{"compound": "In4P3Te", "space_group": "No. 221", "method": "DFT (PBEsol)", "N(E) within ~0.4 eV of E_F [states/eV per atom]": 0.383}
{"compound": "Rh4Bi4Se3S", "space_group": "No. 146", "system": "under uniaxial strain of +1.6% in the [11-20] direction", "method": "HISS+SOC", "computed bandgap energy [eV]": 0.71}
{"compound": "Al7PAs6", "space_group": "No. 160", "method": "DFT (r2SCAN)", "V/N [Å^3/atom]": 22.5}
{"compound": "half-Heusler ZrPtSn", "system": "under uniaxial strain of +3% in the [001] direction", "method": "DSH", "computed bandgap energy [eV]": 0.96}